DFT results

formula & space group & system & theory & remark & substitutional energy [eV] \\
\hline
Ruddlesden-Popper ZrBa2O4 & I4/mmm & Sr replacing Zr, site fraction 1/5 & MS-PBEl & doubtful: it includes the strain energy of another functional's geometry & 7.83 \\
PbO2 & Pnma & Co substituting for Pb, 1 in 8 & r2SCAN+rVV10 & - & 0.81 \\
AuTi3H3 & Pm-3n & Ga replacing Au, site fraction 1/4 & SG4 & - & 0.10 \\
laitakarite (Bi4Se3) & R-3m & O substituting for Se (3-fold site), 1 in 12 & MACE-MPA-0 (machine-learned potential) & doubtful: it includes the strain energy of another functional's geometry & -0.85 \\
Mg4Pd3 & R-3 & Cu substituting for Pd, 1 in 12 & r2SCAN & - & 1.33 \\
Ge5Si9C2 & Pm & Sn replacing Si (site 4 of 9), site fraction 1/18 & SCAN & doubtful: it includes the strain energy of another functional's geometry & 1.07 \\
GaAgSc2 & Fm-3m & Pb replacing Ga, site fraction 1/8 & PET-OMAD-S (machine-learned potential) & - & 0.31 \\
WHfSi & Pnma & Sn replacing Si, site fraction 1/8 & LDA & doubtful: it includes the strain energy of another functional's geometry & 2.40 \\
Ni2ScGe2 & I4/mmm & Hf replacing Sc, site fraction 1/5 & N12 & doubtful: it includes the strain energy of another functional's geometry & 0.12 \\
perovskite potassium nickel trifluoride & Pm-3m & Tl replacing K, site fraction 1/6 & LDA & doubtful: it includes the strain energy of another functional's geometry & 2.78 \\
HfSe3 & P21/m & La substituting for Hf, 1 in 8 & optB88-vdW & doubtful: it includes the strain energy of another functional's geometry & -0.09 \\
Al6Mn & Cmcm & Pt replacing Mn, site fraction 1/6 & PET-OMat-S (machine-learned potential) & - & -1.16 \\